Computed values

compound, space group, case, method, remark, result
hydrogenated amorphous silicon carbide (SiC:H) with 42% H (modelled as Si40C44H60), -, "reaction Si-Si + H2 → Si-H + H-Si of one molecule with one Si-Si bond, mean over 3 typical bonds", r2SCAN+rVV10, "barely checked against measurements; the glass is a bond-switching model; probably about 0.2 eV too low, to judge by coupled cluster on molecules; at some sites a higher saddle may lie on the way; at some sites the search may have missed a lower form; at some sites the molecule is no longer intact at the start", transition-state energy above the molecule's lowest state beside the bond 2.38 eV
gas-phase ion-pair dissociation e⁻ + C2F3I → CFICF⁺ (rearranged) + F⁻ + e⁻, -, parent molecule: trifluoroiodoethylene, PBE0-D3(BJ)//ωB97X-D3(BJ), not checked against measurements, thermodynamic threshold (T = 0 K) 10.99 eV
"Si0.5Ge0.5 (100) (2x1, H termination, 1 H/dimer atom)", -, "reaction Si-H* + Hf(NEtMe)4 → Si-Hf(NEtMe)3* + HNEtMe (ligand exchange on a hydrogen-ended surface), 1.22 nm² cell", transition-state theory on HSE06-D3(BJ)//r2SCAN+rVV10, not checked against measurements; a lower path may exist; one random arrangement of the alloy; the products lie above the transition state, "log k (base 10, s⁻¹) referenced to the adsorbed state, T = 100 °C 4.9; log k (base 10, s⁻¹) referenced to the adsorbed state, T = 200 °C 6.5; log k (base 10, s⁻¹) referenced to the adsorbed state, T = 300 °C 7.6; log k (base 10, s⁻¹) referenced to the adsorbed state, T = 400 °C 8.4"
"V_O defect in amorphous In-Ga-Zn oxide, In/Ga/Zn = 3/1/2", -, 168-atom sample no. 5, r2SCAN + transition-state theory, a learned potential made the glass; not checked against measurements, "log10 D (cm²/s) at 100 °C, EF at the CBM, with trapping in charge state 0 -15.3; log10 D (cm²/s) at 200 °C, EF at the CBM, with trapping in charge state 0 -12.3; log10 D (cm²/s) at 300 °C, EF at the CBM, with trapping in charge state 0 -10.5; log10 D (cm²/s) at 400 °C, EF at the CBM, with trapping in charge state 0 -9.2"
a 3-layer stack of WSe2 in AbA CaC AcA stacking, -, "sites lettered from the bottom, anions in capitals", DFT (LDA), not checked against measurements; the LDA lacks long-range dispersion, interlayer adhesion energy per interface 12.98 meV/Å^2
elementary step N2H4* + Cl* ⟶ NH2NH* + HCl* on Cl-precovered Rh(111) at 6.0 Cl per nm², -, 1.01 nm² cell, r2SCAN+rVV10//rev-vdW-DF2, the same calculation in rev-vdW-DF2 missed its lab check on clean surfaces' barriers; the slab's lower magnetic state isn't used, "E_act vs. separately adsorbed reactants 1.63 eV; reverse barrier referenced to the products adsorbed separately 0.66 eV; change in transition-state energy from the clean surface, with both energies relative to the gas 0.41 eV"
amorphous In-Ga-Zn-O (In:Ga:Zn = 2:1:1), -, "O atom (bonded to 1 In, 2 Ga and 1 Zn; 3.28 Å from the defect) at an O vacancy (charge 0; the missing O was bonded to 2 Ga and 1 Zn; nearest metals Zn at 1.5 Å, Ga at 1.6 Å, Ga at 2.3 Å, Ga at 2.5 Å and Ga at 3.4 Å)", DFT (r2SCAN), not checked against measurements; a learned potential made the glass; with the core hole its sign may differ, "initial-state O 1s core-level binding energy shift relative to the O average in the defect-free film 0.54 eV; O 1s binding energy shift in the initial-state approximation, relative to the same atom without the defect -0.21 eV"
the gas-phase dissociative ionization e⁻ + CoCp(CO)(N2) → CoCp(CO) + N2⁺ + 2 e⁻, -, -, PBE0-D3(BJ)//ωB97X-D3(BJ), not checked against measurements; a ground state's spin is unsure, thermodynamic threshold (T = 0 K) 15.96 eV
one added water molecule (whole or as two hydroxyls) in amorphous In-Zn oxide (In:Zn = 1:1), -, "at a site beside a void where it rests at charge 0 as two hydroxyls, with O bonded to Zn at 1.96 Å, In at 2.11 Å, and O bonded to In at 2.22 Å, In at 2.23 Å, In at 2.55 Å", HISS, "a learned potential made the glass; not checked against measurements, and a related check on crystals missed; one site in one model", energy of two hydroxyls relative to the intact molecule -0.81 eV
"CoSi2(111) (bare, Si-Co-Si termination)", -, "surface Co atom (bonded to 7 Si, and to Cl of the adsorbate; 0.5 Å below the adsorbate-free surface's top heavy atom) beside reacted ZrCl4 (split into Cl3Zr (on Co and Si) and Cl (on Co and Si)), coverage 0.91 per nm²", r2SCAN+rVV10, other products may be lower, length of the shortest cobalt–silicon bond 2.31 Å; longest Co–Si bond 2.39 Å; Co(surface)-Cl(adsorbate) bond distance 2.42 Å
HF-mediated Ga–Sb bond scission in the GaSb model cluster Ga(OH)2(H2O)-SbH2 in water, -, "3 further explicit waters, etchant at 1 mol/L, a path on which the metal first binds the new group", r2SCAN-D4/SMD//B3LYP-D4, "this method missed its lab check; the metal has fewer neighbors than in many solids, so may react far more easily than its film; the metal may hold too few waters; ωB97M-V's barriers on metals are below measured ones", "ΔG‡(25 °C, largest rise from reactants or any earlier minimum) 104.3 kJ/mol; common logarithm of the transition-state theory (TST) rate per bond per second in 1 molar etchant at 25 °C -5.5"
amorphous In-Ga-Zn oxide (In:Ga:Zn = 1:2:1), -, "In atom (with a share of the trapped electrons; neighbours O at 2.17, 2.22, 2.35 and 2.37 Å; nearest metal Ga at 2.65 Å; 4.55 Å from the defect) at interstitial H (charge -1; as a hydroxyl; nearest metals Ga at 2.3 Å, Zn at 2.3 Å, In at 2.6 Å, Ga at 2.8 Å and Ga at 3.0 Å)", HSE06 ΔSCF on r2SCAN geometries, "not checked against measurements; a learned potential made the glass; it may ionize in a larger cell; metals trap two of the electrons, and in HSE06 such forms are almost never as stable as charge +1; without the cell's charged background, about 0.2 eV higher per unit of positive charge", core-electron binding energy shift ΔCEBE of In 3d from the In mean in the defect-free film -0.77 eV
"hydroxylated monoclinic HfO2(001), with 7.6 bridging OH per nm², after replacing 5.7 OH per nm² by F", -, "reaction OH(surface) + HF(g) → F(surface) + H2O(g), 1.05 nm² cell", rev-vdW-DF2//r2SCAN+rVV10, not checked against measurements, "coverage-averaged reaction energy, 0 → this coverage -0.35 eV; avg. reaction energy, initial coverage 3.8 nm⁻², final coverage as stated -0.21 eV"
oxygen interstitial (O_i) in amorphous In-Ga oxide with In:Ga = 2:1, -, "at a site where it rests at charge 0 as a peroxide ion, with O bonded to In at 2.26 Å, In at 2.35 Å, and O bonded to Ga at 1.93 Å, In at 2.21 Å, In at 2.40 Å, Fermi level at the conduction band minimum, against ½O2", DFT (r2SCAN), "a learned potential made the glass; not checked against measurements, and a related check on crystals missed; one site in one model; includes a lasting rearrangement of the glass", charged-state formation energy (q = -2) -1.06 eV
"tetragonal (P42/nmc) HfO2 with La on 12.5% of the cation sites and compensating vacancies on 3.12% of the O sites, with the dopants clustered on neighbouring sites", -, "stress-free, Hf28La4O62 cell", hybrid DFT (HSE06), "not checked against measurements; the tetragonal cell is distorted, and is tetragonal only on average", minimum pseudocubic lattice parameter 5.144 Å; intermediate-length cell edge in the pseudocubic setting 5.166 Å; longest pseudocubic lattice parameter 5.227 Å
zero-bias junction of FE HfO2(001) (Pca2_1) with N-terminated ZrN(111) on both sides, -, "8 cation planes thick, rock-salt ZrN strained to fit the film, abrupt single-domain model, polarization counted from cubic fluorite", r2SCAN+rVV10, the same calculation in HSE06 missed its lab check; the electrode is strained by up to 6.9%; an electrode reconstructed, Schottky barrier for electrons ΦBn (P away from the contact) 2.59 eV; EC − EF at the interface that the polarisation points towards 3.79 eV; Φp (P pointing away from the interface) 2.45 eV; EF − EV at the interface that the polarisation points towards 1.24 eV
"loss of one F atom from adsorbed PF3 to the Co(0001) surface, leaving PF2* and F*", -, -, r2SCAN+rVV10//rev-vdW-DF2, not checked against measurements, ΔrE for separately adsorbed species -0.10 eV
hydroxylated alpha-Al2O3 (0001) carrying 15.3 × 10¹⁴ bridging OH/cm², -, "band of the bend of OH bonded to two Al (the 2nd highest in wavenumber of 3 such; one mode per cell) at the reacting site before the step O-H* + Hf(MeCp)2Me(OMe) → O-Hf(MeCp)2(OMe)* + CH4, 1.4 nm² cell", rev-vdW-DF2, "not checked against measurements; less sure, as it couples to atoms that were held", "integrated IR absorption intensity per cell, polarised along the surface normal 0.1 km/mol"
the gas-phase dissociative ionization e⁻ + Ga(EtCp)Me → GaMe⁺ + EtCp + 2 e⁻, -, -, B2GP-PLYP-D3(BJ)//ωB97X-D3(BJ), not checked against measurements, thermodynamic threshold (T = 0 K) 9.07 eV
interstitial H at the Σ3 (112)[1-10] symmetric tilt grain boundary in L12 Al3Sc, -, one solute atom per 1.64 nm², DFT-PBEsol, not checked against measurements; the cut leaves faces that lie above the crystal's plain ones, "Δ(2γ_int) per solute atom in the Rice-Wang model, solute at its most stable site on either fracture surface (negative = embrittling) -0.66 eV"
amorphous InGaZnO4, -, "O atom (bonded to 1 In and 2 Ga at 1.84 to 2.12 Å), defect-free, quenched sample 8", r2SCAN with semicore states, such values missed their lab check; a learned potential made the glass, NQCC C_Q for ¹⁷O -4.03 MHz
bare Ru(0001) versus amorphous SiO2 with 4.1 OH per nm², -, "initial uptake of pentakis(dimethylamido)tantalum after the inhibitor (dimethylamino)trimethylsilane (100 Pa; a full layer wherever it stays), precursor at 10 Pa", transition-state theory on optB88-vdW//r2SCAN+rVV10 (no better than guessing on published processes), "r2SCAN+rVV10 missed its lab check on sticking probabilities; first steps on ideal surfaces, not a film's selectivity; one patch of a glass that a learned potential made; the slab has a lower form; this approach missed its lab check on selectivity; uptake on Ru(0001) may be too high; uptake on SiO2 may be too high", log10 of the Ru(0001)/SiO2 uptake rate ratio at 150 °C 28.5; log10 of the Ru(0001)/SiO2 uptake rate ratio at 250 °C 22.7
HI adsorbed on amorphous SiO2 with 4.1 OH per nm², -, "coverage 0.69 per nm², intact", r2SCAN+rVV10, "one small patch, and a learned potential made the glass; the surface is metastable, as it has a lower form", "closest H···O hydrogen-bonding contact, adsorbate I-H as donor 1.90 Å; largest change in d(I–H) from the free to the adsorbed molecule 0.025 Å"
Ru(0001) surface with a monolayer of hydrogen adsorbed at fcc hollow sites, -, "surface Ru atom (bonded to 2 H and 9 Ru, and to O of the adsorbate; level with the adsorbate-free surface's top heavy atom; one of 3 alike) beside reacted HCHO (turned into CH3O (with H from the slab, on Ru)), coverage 0.99 per nm²", RPBE ΔSCF on r2SCAN+rVV10 geometries, other products may be lower, "Ru 3d5/2 binding energy (referenced to the Fermi level, calibrated to one measured line) 279.99 eV; Ru 3d5/2 binding energy shift relative to the substrate peak -0.01 eV"
gaseous SeEtF⁻, -, "doublet, anion of: ethylfluoroselenium", ωB97X-D3(BJ), -, Se Hirshfeld charge -0.27 e; net Hirshfeld charge on the Et ligand -0.21 e; F Hirshfeld charge -0.52 e; Hirshfeld spin on Se 0.72; Hirshfeld spin population on the ethyl ligand 0.05; Hirshfeld spin on F 0.23
electron-impact ion-pair formation from gas-phase Cr(PF3)3 yielding Cr(PF3)2⁺ and PF3⁻, -, -, B2GP-PLYP-D3(BJ)//ωB97X-D3(BJ), not checked against measurements; a ground state's spin is unsure, thermodynamic threshold (T = 0 K) 6.82 eV
polar Pca2₁ HfO2 containing Tm on 12.5% of cation sites together with compensating O-site vacancies on 3.12% of O sites, -, "stress-free, one quasi-random Hf28Tm4O62 cell, single domain, axis 1 the long one and 3 along the polarization as counted from fluorite", DFT-PBEsol, not checked against measurements, C11 334 GPa; C22 374 GPa; C33 378 GPa; C23 131 GPa; C13 114 GPa; C12 145 GPa
amorphous In-Ga-Zn-O (In:Ga:Zn = 3:2:1), -, "In atom (bonded to 5 O; to 4 O without the defect; 2.76 Å from the defect) at interstitial H (charge -1; as a hydroxyl; nearest metals Ga at 2.4 Å, In at 2.8 Å, In at 2.9 Å, In at 3.1 Å and Ga at 3.1 Å)", DFT (r2SCAN), "such values missed their lab check, which had only other elements; a learned potential made the glass; metals trap two of the electrons, and in HSE06 such forms are almost never as stable as charge +1; includes a lasting rearrangement of the glass; the sign means little, as η is near 1", nuclear quadrupole interaction constant C_Q(¹¹⁵In) 209 MHz; electric field gradient asymmetry parameter 0.96
IrO2, P4_2/mnm, "W impurity, rich limits set by the pure elements or spontaneous vacancies, ignoring other compounds", DFT (r2SCAN), not checked against measurements, "equilibrium Ea for interstitial diffusion from the ground-state site, Ir-rich 6.69 eV; equilibrium Ea for interstitial diffusion from the ground-state site, O-rich 9.55 eV"
amorphous In-Ga-Zn-O (In:Ga:Zn = 5:1:6), -, "O atom (bonded to 2 In and 1 Ga; 3.99 Å from the defect) at an O vacancy (charge +2; the missing O was bonded to 4 In; nearest metals In at 1.7 Å, In at 2.1 Å, In at 2.3 Å, In at 2.5 Å and Zn at 3.2 Å)", LAK on r2SCAN geometries, such values missed their lab check; a learned potential made the glass; includes a lasting rearrangement of the glass, NQCC C_Q for ¹⁷O 3.42 MHz
amorphous indium gallium oxide with an atomic In:Ga ratio of 1:2, -, "O atom (bonded to 1 In and 2 Ga at 1.81 to 2.17 Å), defect-free, quenched sample 2", LAK on r2SCAN geometries, such values missed their lab check; a learned potential made the glass, NQCC C_Q for ¹⁷O 5.39 MHz
Si (Fd-3m) with Ga on 1.85% of the Si sites (9.2×10²⁰ cm⁻³), -, "periodic array of neutral dopants, at the undoped r2SCAN lattice, no spin-orbit coupling", HSE06 on r2SCAN geometries, not checked against measurements, doping-induced shift of the lowest sublevel of the split valence band edge -0.606 eV; spectral weight w of the lowest-lying state split from the VB edge 10 %; doping shift ΔEv of the second-lowest-energy component of the split VB edge 0.212 eV; VBM spectral weight (second split component from the bottom) 89 %